DFT results

orthorhombic TiN<sub>2</sub> in #58 by r2SCAN -> density 4.372 g/cm^3, ⟨d<sub>NN</sub>⟩ 1.639 Å, unit-cell parameter a 3.886 Å, b lattice parameter 4.875 Å, lattice parameter c 3.043 Å, average distance from the Ti site to its 6 nearest neighbors 2.094 Å
YNbSe4 in C2/c by r2SCAN -> density 5.528 g/cm^3, ⟨d<sub>NN</sub>⟩ 2.577 Å, unit-cell parameter a 8.160 Å, b lattice parameter 14.16 Å, lattice parameter c 6.440 Å, conventional unit-cell parameter β 126.5 deg
tetragonal NbCo<sub>2</sub>Ag in #123, ordered P4/mmm structure with 33% unlike-atom pairs by r2SCAN -> density 9.582 g/cm^3, ⟨d<sub>NN</sub>⟩ 2.581 Å
cubic In<sub>2</sub>Ge in #225 by r2SCAN -> density 6.303 g/cm^3, ⟨d<sub>NN</sub>⟩ 2.957 Å, unit-cell parameter a 6.829 Å, average distance from the Ge site to its 8 nearest neighbors 2.957 Å
hexagonal LaPt<sub>2</sub>Zn<sub>3</sub> in #191 by PBEsol -> density 11.33 g/cm^3, ⟨d<sub>NN</sub>⟩ 2.703 Å, unit-cell parameter a 5.395 Å, lattice parameter c 4.217 Å, average distance from the La site to its 18 nearest neighbors 3.321 Å
tetragonal LiFe<sub>2</sub>B<sub>2</sub> in #139 by PBEsol -> density 4.983 g/cm^3, ⟨d<sub>NN</sub>⟩ 2.028 Å, unit-cell parameter a 3.331 Å, lattice parameter c 8.424 Å, average distance from the Li site to its 16 nearest neighbors 2.598 Å
cubic Pt<sub>7</sub>Ag in #225 by r2SCAN -> density 19.83 g/cm^3, ⟨d<sub>NN</sub>⟩ 2.794 Å, unit-cell parameter a 7.902 Å, average distance from the Pt site to its 12 nearest neighbors 2.794 Å
monoclinic Hg<sub>3</sub>Sn<sub>2</sub>Se<sub>2</sub>Te<sub>3</sub> in #12 by PBEsol -> density 8.604 g/cm^3, ⟨d<sub>NN</sub>⟩ 2.880 Å, unit-cell parameter a 14.02 Å, b lattice parameter 4.263 Å, lattice parameter c 10.33 Å, conventional unit-cell parameter β 120.4 deg
Ta3Ag in Pm-3n by r2SCAN -> density 15.25 g/cm^3, ⟨d<sub>NN</sub>⟩ 2.684 Å, unit-cell parameter a 5.214 Å, average distance from the Ag site to its 12 nearest neighbors 2.915 Å
tetragonal V<sub>5</sub>CuSi<sub>2</sub> in #115 by r2SCAN -> density 6.136 g/cm^3, ⟨d<sub>NN</sub>⟩ 2.385 Å, unit-cell parameter a 4.604 Å, lattice parameter c 4.781 Å, average distance from the Cu site to its 14 nearest neighbors 2.715 Å
Sn4CGe3 in P3m1 by r2SCAN -> density 5.756 g/cm^3, ⟨d<sub>NN</sub>⟩ 2.452 Å, unit-cell parameter a 4.110 Å, lattice parameter c 13.90 Å, average first-shell bond length around the Sn site 2.572 Å
orthorhombic Rb<sub>2</sub>Ag<sub>2</sub>TiSe<sub>4</sub> in #21 by HSE06 -> density 4.641 g/cm^3, ⟨d<sub>NN</sub>⟩ 2.719 Å, unit-cell parameter a 6.246 Å, b lattice parameter 13.86 Å, lattice parameter c 6.204 Å, average distance from the Ti site to its 4 nearest neighbors 2.411 Å